Simulation summary

| Compound | Symmetry | System | Method | Mean atomic volume [Å³ per atom] |
|---|---|---|---|---|
| CaMgO2 | Pmmn | +2.4% biaxial strain in the (001) plane | AM05 | 12.2 |